Calculated properties

Q: What does HSE06 on r2SCAN geometries give for an O atom (bonded to 3 In; 3.44 Å from the defect) at an O vacancy with one H 2.3 Å away (charge -1; as H on metal; the missing O was bonded to 1 In, 1 Ga and 1 Zn; the metals nearest to the vacant site are Ga at 1.6 Å, In at 1.8 Å, Zn at 2.6 Å, Zn at 2.9 Å and Ga at 3.4 Å) in amorphous In-Ga-Zn oxide (In:Ga:Zn = 2:1:1) (remark: such values missed their lab check; a learned potential made the glass; metals trap two of the electrons, and in HSE06 such forms are almost never as stable as charge +1)?
A: The C_Q (e²qQ/h) of ¹⁷O is 4.13 MHz.

Q: What does r2SCAN give for an O atom (bonded to 1 In and 3 Zn; 3.40 Å from the defect) at an O vacancy (charge 0; the missing O was bonded to 4 Zn; nearest metals Zn at 1.6 Å, Zn at 1.8 Å, Zn at 1.9 Å, Zn at 2.6 Å and Ga at 3.5 Å) in amorphous In-Ga-Zn oxide (In:Ga:Zn = 1:3:6) (remark: such values missed their lab check; a learned potential made the glass)?
A: The C_Q (e²qQ/h) of ¹⁷O is 1.71 MHz and the electric-field-gradient (EFG) asymmetry η is 0.39.

Q: What does LAK on r2SCAN geometries give for an O atom (bonded to 1 In and 3 Zn at 1.91 to 2.17 Å) in amorphous indium zinc oxide with an atomic In:Zn ratio of 1:3 (quenched sample no. 7, free of defects) (remark: such values missed their lab check; a learned potential made the glass)?
A: The C_Q (e²qQ/h) of ¹⁷O is 1.79 MHz.

Q: What does r2SCAN with semicore states give for an O atom (bonded to 3 In at 2.02 to 2.04 Å) in amorphous indium zinc oxide with an atomic In:Zn ratio of 5:1 (quenched sample no. 7, free of defects) (remark: such values missed their lab check; a learned potential made the glass)?
A: The C_Q (e²qQ/h) of ¹⁷O is 5.73 MHz.

Q: What does HSE06 on r2SCAN geometries give for an O atom (bonded to 2 In and 1 Zn; to 3 In and 1 Zn without the defect; 3.92 Å from the defect) at an O vacancy (charge +2; the missing O was bonded to 2 In and 1 Ga; nearest metals In at 2.0 Å, Ga at 2.1 Å, Ga at 2.5 Å, In at 2.7 Å and Ga at 3.3 Å) in amorphous InGaZnO4 (cooled at 3 K/ps) (remark: such values missed their lab check; a learned potential made the glass; the sign means little, as η is near 1)?
A: The C_Q (e²qQ/h) of ¹⁷O is -3.52 MHz.

Q: What does LAK on r2SCAN geometries give for an O atom (bonded to 1 Ga and 3 Zn at 1.89 to 2.04 Å) in amorphous Ga-Zn oxide (Ga:Zn = 1:2) (defect-free, quenched sample 3) (remark: such values missed their lab check; a learned potential made the glass)?
A: The C_Q (e²qQ/h) of ¹⁷O is -2.44 MHz.

Task: estimate the r2SCAN result for an O atom (neighbours Ga at 1.84 Å (which has 4 O), Ga at 1.95 Å (3 O), Zn at 2.03 Å (4 O), Zn at 2.38 Å (5 O); 3.26 Å from the defect) at an O vacancy (charge 0; the missing O was bonded to 2 Ga and 1 Zn; nearest metals Ga at 1.5 Å, Ga at 1.5 Å, Zn at 2.3 Å, Ga at 2.9 Å and Ga at 3.3 Å) in amorphous gallium zinc oxide with an atomic Ga:Zn ratio of 2:1 (remark: such values missed their lab check; a learned potential made the glass).
Answer: C_Q (e²qQ/h) of ¹⁷O -3.68 MHz and electric-field-gradient (EFG) asymmetry η 0.81

Task: estimate the r2SCAN with semicore states result for an O atom (bonded to 1 In, 2 Ga and 1 Zn at 1.92 to 2.28 Å) in amorphous mixed oxide of indium, gallium and zinc in the atomic proportions 1:4:1 (quenched sample no. 7, free of defects) (remark: such values missed their lab check; a learned potential made the glass; the sign means little, as η is near 1).
Answer: C_Q (e²qQ/h) of ¹⁷O -2.27 MHz